Simulation summary

SrLa2HfO6 in R3 | r²SCAN | formation energy -3.6 eV/atom
CuIn2 in Fm-3m | SevenNet-0 (machine-learned potential) | formation energy 0.0 eV/atom
MgThBr6 in C2/m | r2SCAN+D3(BJ) | formation energy -2.0 eV/atom
V6Ga2C in Immm | HSE06 | formation energy -0.4 eV/atom
Ga3Al3P2As4 in P3m1 | optPBE-vdW | formation energy -0.5 eV/atom
LaAu4Zn in F-43m | r²SCAN | formation energy -0.4 eV/atom
RbK4AgSb2 in R-3m | r²SCAN | formation energy -0.5 eV/atom
LaRuC2 in Amm2 | HSE06 (remark: doubtful: it includes the strain energy of another functional's geometry) | formation energy -0.2 eV/atom
LiSnF3 in R3m | PET-MAD-S 1.6 (machine-learned potential) | formation energy -2.7 eV/atom
MnFe2Ga3 in Cmmm | PET-OMat-S (machine-learned potential) | formation energy -0.1 eV/atom
ZrGaSi in P-6m2 | HSE06 | formation energy -0.4 eV/atom
LaInS2 in R-3m | PET-MAD-S 1.6 (machine-learned potential) | formation energy -1.5 eV/atom
Fe2Co3Ge in P-3m1 | SevenNet-l3i5 (machine-learned potential) | formation energy -0.2 eV/atom
GeSe2 in P3121 | LDA (remark: doubtful: it includes the strain energy of another functional's geometry) | formation energy -0.1 eV/atom [measured: GeSe2 (phase not stated): formation enthalpy -93.2 kJ/mol (single crystal, 298.15 K, mean of two discrepant calorimetric methods, uncertainty 12 kJ/mol, fluorine combustion)]
Cs2InBr5 in P4/mmm | PBEsol+D3(BJ) | formation energy -1.6 eV/atom
Sr2N2Cl in C2/c | PET-OMAD-S (machine-learned potential) | formation energy -1.3 eV/atom
TiSi4C5 in I-4 | LDA (remark: doubtful: it includes the strain energy of another functional's geometry) | formation energy -0.2 eV/atom
SrCaCl4 in Cmmm | PBEsol | formation energy -2.5 eV/atom
Zn4Se3Te in Cm | LAK (remark: doubtful: it includes the strain energy of another functional's geometry) | formation energy -0.8 eV/atom
Sr3GaO in Pm-3m | r²SCAN | formation energy -1.4 eV/atom
WRu3 in Pmmn | WC (remark: doubtful: it includes the strain energy of another functional's geometry) | formation energy 0.0 eV/atom
Cr6AlGe in Pm-3 | HSE06 (remark: doubtful: the reference from which the result counts may be unsound) | formation energy 0.7 eV/atom
MgSeO4 in I-4 | HSE06 (remark: doubtful: it includes the strain energy of another functional's geometry) | formation energy -1.5 eV/atom [measured: MgSeO4 (phase not stated): formation enthalpy -968.51 kJ/mol (298 K)]
Mg2Zn3CdSe4Te2 in P1 | PET-OMAD-S (machine-learned potential) | formation energy -0.7 eV/atom